Compound & System & Method & Remark & Result \\
\hline
a free-standing (001) film of 6 cation layers cut from polar orthorhombic (Pca21) Hf0.5Zr0.5O2 & polar axis c, Hf and Zr in alternate planes, with 1 × (F⁻ added on the positive face and O replaced by F on the negative face) per 26 Å² cell & HSE06 on r2SCAN+rVV10 geometries & this method missed its lab check; the k-mesh can miss a band edge & E_vac − E_VBM(bulk) at the positive polar surface 7.52 eV; ionization energy (IE) from the bulk VBM at the face with negative polarization charge 8.41 eV \\
free-standing (001) slab of polar orthorhombic (Pca21) HfO2 with 4 cation layers & polar axis along c, 2 H2O adsorbed on each surface and 1 H⁺ transferred from the positive to the negative surface per 26 Å² cell & HSE06 on r2SCAN+rVV10 geometries & not checked against measurements; sensitive to the arrangement of H; the k-mesh can miss a band edge & ionization potential of the positively poled surface 6.78 eV; ionisation energy I of the surface with negative bound charge 6.14 eV; electron affinity χ of the positively poled surface 1.30 eV; electron affinity E_vac − EC on the side with negative bound polarization charge 0.67 eV; calculated VBM–CBM gap (counting any surface states) 5.47 eV \\
free-standing ZrO2 slab (parent phase: monoclinic P21/c, orientation: (001), cation layers: 8) & no adsorbates & one-shot HSE06 on r2SCAN+rVV10 orbitals and geometries & not checked against measurements; the k-mesh can miss a band edge & IP (average of both sides) 8.08 eV; average electron affinity (EA) of the top and bottom surfaces 2.93 eV; calculated VBM–CBM gap (counting any surface states) 5.15 eV \\